First-principles data

Ag6Sn (R-3m) was studied in r²SCAN, where its real permittivity ε′ at 633 nm equals -12 and its imaginary relative permittivity (2nk) at 633 nm equals 12.

Within r²SCAN, Ru3MgY4 (P4/mmm) is found to have a real permittivity ε′ at 633 nm of -2.3 and an imaginary relative permittivity (2nk) at 633 nm of 17.

Cu2IrMg4 (R-3m) was studied in r²SCAN, where its real permittivity ε′ at 633 nm equals -3.2 and its imaginary relative permittivity (2nk) at 633 nm equals 18.

Within r²SCAN, BiGa2Zr5 (I4/mcm) is found to have a real permittivity ε′ at 633 nm of 2.9 and an imaginary relative permittivity (2nk) at 633 nm of 15.

Pd4Ca2P3 (I-4m2) was studied in r²SCAN, where its real permittivity ε′ at 633 nm equals -0.89 and its imaginary relative permittivity (2nk) at 633 nm equals 15.

hexagonal Pd2Ge (P-62m) was studied in r²SCAN, where its real permittivity ε′ at 633 nm equals 6.1 and its imaginary relative permittivity (2nk) at 633 nm equals 24.

Within r²SCAN, Al5Ni (I4/mcm) is found to have a real permittivity ε′ at 633 nm of -3.7 and an imaginary relative permittivity (2nk) at 633 nm of 39.

Within r²SCAN, GaAuSc (Pnma) is found to have a real permittivity ε′ at 633 nm of 1.3 and an imaginary relative permittivity (2nk) at 633 nm of 17.